| Crystal | Space group | Case | Functional | Result |
|---|---|---|---|---|
| Sc₂Te₂Se | Cc | under +4.5% shear between [010] and [001] | PBEsol | total energy per atom referenced to zero strain 6.004 meV per atom; shearing stress (τ) 1.564 GPa |
| low cristobalite (silicon(IV) oxide) | - | biaxially strained by -1% in the (110) plane | r²SCAN | total energy per atom referenced to zero strain 0.397 meV per atom; average of the two in-plane principal stresses (tension taken as positive) -0.452 GPa |